{"formula": "VW2B2", "sg": "P4/mbm", "case": "Hf substituting for V, 1 in 6", "xc": "SOGGA11", "average DOS within approximately ±0.4 eV of the Fermi level [states/eV per atom]": 0.451}
{"formula": "Ba₂CuN₂", "sg": "No. 139", "case": "neutral B interstitial, supercell size: 25 atoms", "xc": "r2SCAN", "average DOS within approximately ±0.4 eV of the Fermi level [states/eV per atom]": 0.399}